Simulation summary

trigonal Cd2Al2Se3Te2 (space group P-3m1, no. 164), (0001) in-plane biaxial strain of +3% by rev-vdW-DF2 => computed electronic band gap 0.76 eV
monoclinic Li2HgGeTe2S2 (space group C2, no. 5) by HSE => computed electronic band gap 1.92 eV
cubic NaBaCdSb (space group P-43m, no. 215) by LDA => computed electronic band gap 0.00 eV
orthorhombic yttrium orthochromite, -0.8% strain applied along the [100] axis by r²SCAN (remark: not the ground state) => computed electronic band gap 2.06 eV
C6H8N8O8 (space group C2/m) by DD-PBE0 => computed electronic band gap 2.73 eV
cubic calcium fluorotitanate (space group Fm-3m, no. 225), (001) in-plane biaxial strain of -1% by r2SCANh => computed electronic band gap 6.59 eV
Ti3C (space group Cmcm) by GGA-PBEsol => computed electronic band gap 0.00 eV
SiH3BrClF (space group Pnma) by LDA => computed electronic band gap 2.05 eV